Computed values

Q: What does r2SCAN+rVV10 give for the reaction O-Si(OH)(OEt)2* + H2O → O-Si(OH)2(OEt)* + EtOH (co-reactant's ligand exchange; following O-H* + Si(OEt)4 → O-Si(OEt)3* + EtOH and then O-Si(OEt)3* + H2O → O-Si(OH)(OEt)2* + EtOH; the grafted Si is bonded to one O of the surface) on (101)-oriented alpha-cristobalite SiO2 with a silanol number of 4.9 OH/nm2 (all single silanols) (cell area 1.63 nm²) (remark: not checked against measurements)?
A: The adsorption energy before reaction (negative if bound) is -0.82 eV, the reaction energy (from the separated reactants to the separated products) is 0.32 eV, the reaction energy (from the separated reactants to the separated products, at the best site found) is 0.11 eV, the reaction energy (from the separated reactants to the adsorbed products, before desorption) is -0.72 eV and the desorption energy of the gaseous product is 1.04 eV.